Simulation summary

| Compound | Symmetry | Case | Theory | Remark | Result |
|---|---|---|---|---|---|
| tantalum molybdenum rhenium sulfide (TaMoReS6) | - | neutral Va_S center (next to 1 Re and 2 Ta) in a sheet, 27-site supercell | HSEsol | - | calculated max. energy gap near E_F 1.406 eV; calculated HOMO-LUMO energy gap ΔE_HL 1.406 eV |
| rubidium copper tantalum selenide (Rb2CuTaSe4) | #2 | Cd_Cu center, on 1 of 4 sublattice sites | DFT-HSE06 | doubtful: the cell isn't fully relaxed | calculated max. energy gap near E_F 2.037 eV; calculated HOMO-LUMO energy gap ΔE_HL 0.691 eV; cell spin magnetic moment 1 μ_B; largest local spin magnetic moment μ_spin 0.439 μ_B |
| RbTaSBr4 | #5 | neutral Br_S center, 28-site supercell | r²SCAN0 | doubtful | calculated max. energy gap near E_F 2.055 eV |
| potassium sodium iodide (KNa4I5) | #71 | Sr_K center, on 1 of 5 sublattice sites | DFT-HSE06 | - | calculated max. energy gap near E_F 4.415 eV; calculated HOMO-LUMO energy gap ΔE_HL 0.000 eV |